Formula; Theory; Interfacial distance [Å]
fluorite-type NiSi2(111)/Hf(0001) interface; r2SCAN+rVV10; 1.96
Hf-terminated orthorhombic perovskite-type SrHfO3(010)/TiAl(101) interface; r2SCAN+rVV10; 1.92